Simulation summary

wurtzite BeO in #186, (10-10) face, BeO-terminated, with BeO beneath | r2SCAN meta-GGA | surface energy γ: 1.57 J/m²
Bi2Er6Mn in #189, (10-10) face, Er-terminated, with Bi beneath | r2SCAN+rVV10 | surface energy γ: 1.08 J/m²
BaPdAs2 in Cmcm, (110) surface, ending in Ba over As | r2SCAN meta-GGA | surface energy γ: 0.70 J/m²
monoclinic O3Y2, (010) face, O3Y2-terminated, with O3Y2 beneath | r2SCAN meta-GGA | surface energy γ: 1.62 J/m² [measured: O3Y2 (monoclinic, C2/m): mean surface energy = 2.78 J/m² (surface enthalpy)]
MoSSe in #164, (0001) face, Se-terminated, with Mo beneath | r2SCAN+rVV10 | surface energy γ: 0.18 J/m²
Zr(AsO4)F in C2/m, (110) surface, ending in F over O | r2SCAN meta-GGA | surface energy γ: 0.59 J/m²
HfMn2O8W in #65, (010) face, terminated by 2 O, with Mn2HfWO4 beneath | r2SCAN+U | surface energy γ: 0.36 J/m²
Mg3NiSc4 in #123, (100) face, terminated by half a layer of Sc, with Mg3Ni beneath | r2SCAN meta-GGA | surface energy γ: 1.39 J/m²
AlBi2BrCl4Se2 in #2, (101) face, terminated by half a layer of Br, with Cl beneath | r2SCAN+rVV10 | surface energy γ: 0.22 J/m²
kyawthuite (BiO4Sb), (301) face, BiO4Sb-terminated, with BiO4Sb beneath | r2SCAN meta-GGA | surface energy γ: 1.27 J/m²
paraelectric P2S6Sn2, (011) face, SnS-terminated, with 2 S beneath | r2SCAN meta-GGA | surface energy γ: 0.10 J/m²
Mo6Se8Tm Chevrel phase, (11-20) face, Se-terminated, with Se and Mo beneath | r2SCAN meta-GGA | surface energy γ: 0.43 J/m²
Pr(SO4)Cl in P21/c, (100) surface, ending in half a plane of O over SO | r2SCAN meta-GGA | surface energy γ: 0.42 J/m²
ScSe2 in #12, (201) face, Se-terminated, with Se and Sc beneath | r2SCAN meta-GGA | surface energy γ: 0.50 J/m²
CNdRh3 in #221, (111) face, terminated by half a layer of C, with NdRh3 beneath | r2SCAN meta-GGA | surface energy γ: 1.62 J/m²
Ba2Bi2O2Se3 in #12, (001) face, terminated by half a layer of Se, with Bi, Se and O beneath | r2SCAN+rVV10 | surface energy γ: 0.55 J/m²
Heusler Pd2TiAl in Fm-3m, (110) surface, ending in Pd2TiAl over Pd2TiAl | r2SCAN meta-GGA | surface energy γ: 1.58 J/m²
C3Hf2Ta2 in #12, (100) face, terminated by half a layer of C, with Hf beneath | r2SCAN meta-GGA | surface energy γ: 3.24 J/m²
ZnNi4O5 in Immm, (011) surface, ending in half a plane of Zn over O | r2SCAN+U | surface energy γ: 1.56 J/m²
GePd2Y in #62, (101) face, Y-terminated, with Y and Pd2Ge beneath | r2SCAN meta-GGA | surface energy γ: 1.32 J/m²
Gd4GeO8 in #62, (010) face, terminated by half a layer of O, with half a layer of Gd, half a layer of Gd, half a layer of O and O beneath | r2SCAN meta-GGA | surface energy γ: 1.20 J/m²
CsS2Sb in #14, (100) face, Cs-terminated, with S beneath | r2SCAN+rVV10 | surface energy γ: 0.26 J/m²
Ba3CF7O3Sc in #63, (221) face, F-terminated, with O beneath | r2SCAN meta-GGA | surface energy γ: 0.47 J/m²
CuIn3La3Pd2 in #189, (10-10) face, La-terminated, with Pd beneath | r2SCAN meta-GGA | surface energy γ: 1.13 J/m²